DFT-r2SCAN run on Rh2CrGe (Fm-3m, No. 225) finished: spontaneous magnetization = 0.86 T, spin polarization at the Fermi level = 91 %
r2SCAN+U run on La2NiScO6 (P21/c, No. 14) finished: E_f = -3.16 eV atom⁻¹
r2SCAN+U run on GeVF5 (C2/c, No. 15) finished: valence band effective density of states N_v at 300 K = 3.7e+20 cm⁻³, separation of the two highest valence bands in the VBM spin channel = 0.03 eV, absolute energy difference between the majority- and minority-spin VBMs = 1.14 eV
r2SCAN+rVV10 run on SrLaAgS3 (Pnma, No. 62) finished: conduction-band effective mass = 1.00 mₑ
r2SCAN+rVV10 run on In5P3S3 (Pmm2, No. 25) finished: E_f = -0.50 eV atom⁻¹
DFT-r2SCAN run on Hf3Sn (P63/mmc) finished: DOS at E_F with SOC = 0.69 per eV per atom
DFT-r2SCAN run on BaSrMg (Pnma, No. 62) finished: ρλ along the worst axis = 44.6 ×10⁻¹⁶ Ω m², transport spin polarisation = -4 %
DFT-r2SCAN run on RbNpWO6 (Imma, No. 74) finished: minimum tungsten–oxygen bond distance d_min = 1.91 Å, minimum neptunium–oxygen bond distance d_min = 2.10 Å, minimum rubidium–oxygen bond distance d_min = 3.29 Å
r2SCAN+rVV10 run on C12H12Cl4N2O2U (P-1, No. 2) finished: DOS effective mass m_d* of the conduction band = 20 mₑ, effective conduction band density of states (300 K) = 2.3e+21 cm⁻³, ΔE to next CB = 0.01 eV, hole effective mass = 2.7 mₑ, valence-band density-of-states effective mass = 7.1 mₑ, valence band effective density of states N_v at 300 K = 4.8e+20 cm⁻³
DFT-r2SCAN run on Sr2SnS5 (P21212, No. 18) finished: S–S nearest-neighbor distance = 2.08 Å, minimum tin–sulfur bond distance d_min = 2.43 Å, minimum strontium–sulfur bond distance d_min = 2.98 Å
r2SCAN+rVV10 run on Sr2CaSe3 (P-3m1, No. 164) finished: calculated smallest direct gap = 3.23 eV
DFT-r2SCAN run on Y2ZrAl (Imm2) finished: ε_2^inter(3 eV) = 13, ε_2^inter(5 eV) = 6.1